First-principles data

compound	case	theory	remark	result
bare Cu(111)	reaction RuO4 → RuO3* + O* at a full inhibitor layer of (dimethylamino)dimethyl(octyl)silane (bound by SiMe2(nOct)(NMe2) → SiC12H28N* + ½ H2; 1.3 per nm²), 1.48 nm² cell, gas at 10 Pa	transition-state theory on optB88-vdW//r2SCAN+rVV10	not checked against measurements; the product can fall back, so it assumes a further step that takes 1 s; with estimated vibrations	log10(net TOF / s⁻¹) at 150 °C, without competing reactions -9.6; log10(net TOF / s⁻¹) at 250 °C, without competing reactions -7.7; log10(net TOF / s⁻¹) at 350 °C, without competing reactions -6.3
amorphous SiO2 with a methylated surface, used as a model of SiOCH, having 2.8 Si-CH3 and 1.4 OH per square nanometer	reaction C4H12NSi* + NH3 → C4H14N2Si + H* at a full inhibitor layer of bis(dimethylamino)dimethylsilane (bound by SiMe2(NMe2)2 + H* → SiC4H12N* + C2H7N; 0.7 per nm²), in-plane cell area 1.45 nm², pressure of the gas 10 Pa	transition-state theory on ωB97M-V//r2SCAN+rVV10	r2SCAN+rVV10 missed its lab check on layers' densities and losses; one patch of a glass that a learned potential made; the slab may have a lower form	log10(net TOF / s⁻¹) at 150 °C, without competing reactions -14.9; log10(net TOF / s⁻¹) at 250 °C, without competing reactions -12.1; log10(net TOF / s⁻¹) at 350 °C, without competing reactions -10.1; log10(net TOF / s⁻¹) at 450 °C, without competing reactions -8.7